| compound | case | functional | remark | reaction energy of the ligand's uptake [eV] |
|---|---|---|---|---|
| 5-coordinate surface site on α-AlF3(01-12) | reaction Al* + F* + HBr(g) → AlBr* + HF(g) at a top Al atom (originally bonded to 5 F), surface unit cell of 1.92 nm² | ωB97M-V//r2SCAN+rVV10 | not checked against measurements; a state may be metastable | 0.99 |
| β-Si3N4(0001) facet functionalized with F at 6.0/nm² and NH at 6.0/nm² | reaction Si* + F* + HI(g) → SiI* + HF(g) at a top Si atom (originally bonded to 3 N and 1 F), surface unit cell of 1.50 nm² | r2SCAN+rVV10 | not checked against measurements | 0.89 |